Computed values

compound  case  functional  remark  result
NiSi(010) (clean surface, Pnma indexing, b = shortest axis)  surface Si atom (bonded to 4 Ni and Si, and to C of the adsorbate; 0.2 Å above the adsorbate-free surface's top heavy atom) beside reacted ZnMe2 (split into CH3Zn (on Ni and Si) and CH3 (on Si)), at a coverage of 0.89/nm²  r2SCAN ΔSCF on r2SCAN+rVV10 geometries  its lab check passed, but had no case like this; the thin slab distorts; the surface is metastable, as it has a lower form; other products may be lower  Si 2p3/2 XPS peak position on a Fermi-referenced binding-energy scale calibrated with one measured line 99.35 eV; Si 2p3/2 core-level shift with respect to the substrate line -0.21 eV; Si 2p3/2 XPS shift due to initial-state effects, measured from the substrate's own peak -0.33 eV; final-state component of the Si 2p3/2 CLS (referenced to the substrate line) 0.12 eV
clean Si(100)-p(2×2) surface with asymmetric dimers  surface Si atom (bonded to 3 Si, and to Ga of the adsorbate; 0.1 Å below the adsorbate-free surface's top heavy atom) beside intact adsorbed GaMe3, at a coverage of 0.85/nm²  r2SCAN ΔSCF on r2SCAN+rVV10 geometries  its lab check passed, but had no case like this; at best metastable, as a reacted form is lower  Si 2p3/2 XPS peak position on a binding-energy scale zeroed at the adsorbate-free surface's vacuum level and calibrated with one measured line 103.64 eV; Si 2p3/2 core-level shift with respect to the substrate line -0.61 eV; Si 2p3/2 XPS shift due to initial-state effects, measured from the substrate's own peak -0.55 eV; final-state component of the Si 2p3/2 CLS (referenced to the substrate line) -0.06 eV